Calculated properties

- Al₆AsP₃Sb₂ in C2: PET-OMat-S (machine-learned potential) ΔHf -0.39 eV/atom